SnCl4 adsorbed on bare α-Al2O3(0001), coverage 0.73 per nm², intact by HSE06-D3//r2SCAN+rVV10 (remark: not checked against measurements; partly dissociated, with a bond stretched by over 18%; at best metastable, as a reacted form is lower in r2SCAN+rVV10) => E_slab+ads − E_slab − E_ads,free -2.79 eV